First-principles data

Within RPBE//r2SCAN+rVV10, a neutral P atom on As's site in clean (111)B surface of GaAs with 2×2 reconstruction (lateral cell area of 1.66 nm²) (remark: r2SCAN+rVV10 missed its lab check) is found to have a segregation energy from the fifth atomic layer to an adatom's place (negative if favourable) of 0.35 eV, a segregation energy from the fifth atomic layer to the top atomic layer (a site that bears an adatom) (negative if favourable) of 0.05 eV, a segregation energy from the fifth atomic layer to the top atomic layer (a threefold site) (negative if favourable) of 0.18 eV and a segregation energy from the fifth atomic layer to the third atomic layer (negative if favourable) of -0.07 eV.
Within HSE06-D3(BJ)//r2SCAN+rVV10, a neutral Ga atom on Al's site in clean AlN(0001)-2×2 with Al adatoms (1.00 nm² cell) (remark: r2SCAN+rVV10 missed its lab check) is found to have a segregation energy from the fifth atomic layer to an adatom's place (negative if favourable) of -2.36 eV, a segregation energy from the fifth atomic layer to the top atomic layer (a site that bears an adatom) (negative if favourable) of -0.79 eV, a segregation energy from the fifth atomic layer to the top atomic layer (a threefold site) (negative if favourable) of -0.3 eV and a segregation energy from the fifth atomic layer to the third atomic layer (negative if favourable) of 0.00 eV.
A neutral In atom on Al's site in clean (0001) face of AlN in the (2×2) aluminum-adatom phase (lateral cell size 1.00 nm²) was studied in rev-vdW-DF2//r2SCAN+rVV10 (remark: r2SCAN+rVV10 missed its lab check), where its segregation energy from the fifth atomic layer to an adatom's place (negative if favourable) equals -3.84 eV, its segregation energy from the fifth atomic layer to the top atomic layer (a site that bears an adatom) (negative if favourable) equals -1.89 eV, its segregation energy from the fifth atomic layer to the top atomic layer (a threefold site) (negative if favourable) equals -1.87 eV and its segregation energy from the fifth atomic layer to the third atomic layer (negative if favourable) equals -0.09 eV.